DFT results

At the DD-PBE0 on HSE06 geometries level, a defect pair of a nitrogen self-interstitial and silicon on the gallium site (Nᵢ–Si_Ga) in α-GaN (charge +1, spin 1/2, about Cs symmetry, nucleus: Ga with 4 N at 1.93 to 1.95 Å, 4.55 Å from the atom with the most spin, mean of 2 alike) (remark: the isotropic part lacks core polarization) shows a ⁶⁹Ga isotropic hyperfine coupling of 7.16 MHz and a Ga-69 dipolar hyperfine constant A_dip (A∥ = A_iso + 2A_dip) of 1.53 MHz.